DFT results

Calculations on a surface Co atom (bonded to 9 Co, and to W of the adsorbate; 0.1 Å above the adsorbate-free surface's top heavy atom) beside reacted W(CO)6 (split into C5O5W (on Co) and CO (on Co)) on pristine cobalt (0001) substrate (coverage 1.19 per nm²) with r2SCAN+rVV10 (remark: other products may be lower) yield a shortest Co-Co bond distance of 2.43 Å, a d_max(Co–Co) of 2.50 Å and a d(Co–W_ads) of 2.90 Å.